Q: What does DLPNO-CCSD(T)/CBS//B3LYP-D4 plus ωB97M-V/SMD solvation give for the solution-phase reaction H₂O₂ + Ga(OH)₂(PH₂)(H₂O) → H₂O + Ga(OH)₂(OPH₂)(H₂O) (solvent: water) (undissociated molecules at 1 mol/L in pure water, no explicit solvent) (remark: checked against only a few measurements)?
A: The ΔG at 25 °C is -344.1 kJ mol⁻¹.

Q: What does DLPNO-CCSD(T)/CBS//B3LYP-D4 plus ωB97M-V/SMD solvation give for the solution-phase reaction HF + Si(OH)(GeH₃)(SiH₃)₂ → SiF(OH)(GeH₃)(SiH₃) + SiH₄ (solvent: water) (undissociated molecules at 1 mol/L in pure water, no explicit solvent) (remark: checked against only a few measurements; the continuum hydrates HF too weakly)?
A: The ΔG at 25 °C is -128.2 kJ mol⁻¹.

Q: What does PBE0-D3(BJ)/SMD//B3LYP-D4 give for the solution-phase reaction H₂O + SiH(OH)₂(SiH₃) → SiH(OH)₃ + SiH₄ (solvent: water) (undissociated molecules at 1 mol/L in pure water, no explicit solvent) (remark: checked against only a few measurements)?
A: The ΔG at 25 °C is -112.4 kJ mol⁻¹.

Task: estimate the r²SCAN-D4/SMD//B3LYP-D4 result for the reaction of SiF(OSiH₃)₃ with H₃PO₄ in aqueous solution to form HF and Si(OSiH₃)₃(OP(O)(OH)₂) (undissociated molecules at 1 mol/L in pure water, no explicit solvent) (remark: checked against only a few measurements; the continuum hydrates HF too weakly).
Answer: ΔG at 25 °C 43.6 kJ mol⁻¹

Q: What does ωB97M-V/SMD//B3LYP-D4 give for the reaction H₂O + [Si(O)(OH)₂(OSiH₃)]⁻ → SiH₃(OH) + [Si(O)(OH)₃]⁻ in aqueous solution (undissociated molecules at 1 mol/L in pure water, no explicit solvent) (remark: checked against only a few measurements)?
A: The ΔG at 25 °C is 6.8 kJ mol⁻¹ and the electronic energy change of the reaction is 21.6 kJ mol⁻¹.

Task: estimate the PBE0-D3(BJ)/SMD//B3LYP-D4 result for the aqueous reaction Si(NH2)3(N(SiH3)2) + H3PO4 → Si(NH2)3(OP(O)(OH)2) + SiH3(NHSiH3) (undissociated molecules at 1 mol/L in pure water, no explicit solvent) (remark: checked against only a few measurements).
Answer: ΔG at 25 °C -75.7 kJ mol⁻¹

Task: estimate the LC-ωPBE-D3(BJ)/SMD//B3LYP-D4 result for the solution-phase reaction H₂O₂ + Si(OH)₂(SiH₃)₂ → H₂O + Si(OH)₂(SiH₃)(OSiH₃) (solvent: water) (undissociated molecules at 1 mol/L in pure water, no explicit solvent) (remark: checked against only a few measurements).
Answer: ΔG at 25 °C -534.3 kJ mol⁻¹

Q: What does r²SCAN-D4/SMD//B3LYP-D4 give for SiF₂(OSiH₃)₂(aq) + H₂SO₄(aq) → SiF₂(OSiH₃)(OS(O)₂(OH))(aq) + SiH₃(OH)(aq) (undissociated molecules at 1 mol/L in pure water, no explicit solvent) (remark: checked against only a few measurements)?
A: The ΔG at 25 °C is 41.6 kJ mol⁻¹.

Task: estimate the r²SCAN-D4/SMD//B3LYP-D4 result for the solution-phase reaction HF + SiH₂(GeH₃)₂ → SiH₂F(GeH₃) + GeH₄ (solvent: water) (undissociated molecules at 1 mol/L in pure water, no explicit solvent) (remark: checked against only a few measurements; the continuum hydrates HF too weakly).
Answer: ΔG at 25 °C -87.4 kJ mol⁻¹

Q: What does DLPNO-CCSD(T)/CBS//B3LYP-D4 plus ωB97M-V/SMD solvation give for the solution-phase reaction Si(OH)(NH₂)(SiH₃)₂ + H₂O → Si(OH)₂(NH₂)(SiH₃) + SiH₄ (solvent: water) (undissociated molecules at 1 mol/L in pure water, no explicit solvent) (remark: checked against only a few measurements)?
A: The ΔG at 25 °C is -115.7 kJ mol⁻¹.

Q: What does DLPNO-CCSD(T)/CBS//B3LYP-D4 plus ωB97M-V/SMD solvation give for the solution-phase reaction H₂O + SiH₃(GeH₃) → SiH₂(OH)(GeH₃) + H₂ (solvent: water) (undissociated molecules at 1 mol/L in pure water, no explicit solvent) (remark: checked against only a few measurements)?
A: The ΔG at 25 °C is -48.7 kJ mol⁻¹.

Q: What does ωB97M-V/SMD//B3LYP-D4 give for the solution-phase reaction HF + Si(GeH₃)₃(OSiH₃) → SiF(GeH₃)₂(OSiH₃) + GeH₄ (solvent: water) (undissociated molecules at 1 mol/L in pure water, no explicit solvent) (remark: checked against only a few measurements; the continuum hydrates HF too weakly)?
A: The ΔG at 25 °C is -119.1 kJ mol⁻¹ and the electronic energy change of the reaction is -108.9 kJ mol⁻¹.

Q: What does DLPNO-CCSD(T)/CBS//B3LYP-D4 plus ωB97M-V/SMD solvation give for the solution-phase reaction H₂O₂ + Si₂H₆ → H₂O + SiH₃(OSiH₃) (solvent: water) (undissociated molecules at 1 mol/L in pure water, no explicit solvent) (remark: checked against only a few measurements)?
A: The ΔG at 25 °C is -512.1 kJ mol⁻¹.

Task: estimate the r²SCAN-D4/SMD//B3LYP-D4 result for the solution-phase reaction HF + SiH₂F₂ → SiHF₃ + H₂ (solvent: water) (undissociated molecules at 1 mol/L in pure water, no explicit solvent) (remark: checked against only a few measurements; the continuum hydrates HF too weakly).
Answer: ΔG at 25 °C -126.5 kJ mol⁻¹

Q: What does ωB97M-V/C-PCM//B3LYP-D4 give for the solution-phase reaction HCl + In(OH)₂(NH₂)(H₂O) → NH₃ + InCl(OH)₂(H₂O) (solvent: water) (undissociated molecules at 1 mol/L in pure water, no explicit solvent) (remark: checked against only a few measurements)?
A: The ΔG at 25 °C is -53.3 kJ mol⁻¹.

Q: What does ωB97M-V/SMD//B3LYP-D4 give for the solution-phase reaction HF + Si(OH)₄ → H₂O + SiF(OH)₃ (solvent: water) (undissociated molecules at 1 mol/L in pure water, no explicit solvent) (remark: checked against only a few measurements; the continuum hydrates HF too weakly)?
A: The ΔG at 25 °C is -34.2 kJ mol⁻¹ and the electronic energy change of the reaction is -40.0 kJ mol⁻¹.